Calculated properties

crystal, functional, remark, "upper bound on the rate constant as log10(k/s⁻¹), 300 °C, 100 Pa N2"
gas-phase reaction PtO2 → PtO + O, a collision-limit estimate on CCSD(T)//PBE0-D3(BJ) with Lindemann falloff, not checked against measurements; a large T1 diagnostic; the program warned about an electronic state, -33.0